Simulation summary

r²SCAN+U, at the ground state's structure predicts that hexagonal LaSiO3F (#190) has a Ce(III) 5d level depth below E_C (est.) of 0.95 eV.